Simulation summary

Calculations on Bi2RuFeO6 in C2/m (at 4.5 GPa) with DFT (LDA) yield a density of electronic states g(E) within roughly 0.2 eV on either side of the Fermi level of 0.740 states/eV per atom, a spin polarization ratio near the Fermi energy of -32.52 % and a highest spin moment of any atom of 3.030 μ_B. Calculations on Cs2TlNiF6 in Fm-3m with DFT-r2SCAN yield a magnetic moment of 0.11 μ_B/atom. With rev-vdW-DF2, we obtain for manganese dichloride in C2/m, no. 12 a mean atomic volume of 22.2 Å^3/atom. With rev-vdW-DF2, we obtain for ordered Sn<sub>0.5</sub>Ge<sub>0.5</sub>O in Pmn2<sub>1</sub>, no. 31 a mean atomic volume of 18.1 Å^3/atom. Calculations on GeSi9 in I-4m2 with GFN1-xTB (tight binding) yield a calculated bandgap energy of 0.46 eV. Calculations on cubic potassium germanium triiodide with DFT (LDA) yield a mean atomic volume of 38.0 Å^3/atom. With WC, we obtain for HfSn<sub>3</sub>Se<sub>8</sub> in P-3m1, no. 164 (-3.6% (0001) biaxial strain) (remark: doubtful: the gap is so narrow that the bands may be crossed or inverted) a calculated lowest direct band-gap energy E<sub>dir</sub> of 0.139 eV. Calculations on LiAgTaNbO<sub>6</sub> in C2, no. 5 with optB88-vdW yield a mean atomic volume of 13.2 Å^3/atom.